HfTaGe in I4/mmm, (001) surface, film thickness 14.6 Å by DFT-HSE06 (remark: doubtful) => work function 3.17 eV
Sr₂Zn₃As₂O₂ in I4/mmm, (100) surface, film thickness 6.1 Å by DFT-HSE06 => mean distance to the nearest neighbour 2.326 Å, distance between the film's outermost nuclei 4.565 Å, shortest distance between two atoms 2.007 Å